Simulation summary

## monoclinic Ra₂AlCmO₅ (P2₁/m)
DFT (r2SCAN) results
formation energy: -3.15 eV/atom

## monoclinic BaAg₂NiF₆ (P2₁/c)
r2SCAN+U results
formation energy: -2.35 eV/atom

## monoclinic La₄Co₃O₁₀ (P2₁/c)
r2SCAN+U results
formation energy: -2.76 eV/atom

## hexagonal CsRbGd₂S₄ (P6̄m2)
r2SCAN+rVV10 results
formation energy: -2.14 eV/atom